DFT results

Q: What does r2SCAN give for the ZrSi2/Cl/ZrSi2 stack ((001)-oriented C49 leads, 7.3 Cl atoms/nm²) (bottom-to-top order, close-packed directions parallel) (remark: an idealized interface; a lower structure may exist)?
A: The Bader charge per area on the Cl (positive = electron loss) is -5.1 e/nm².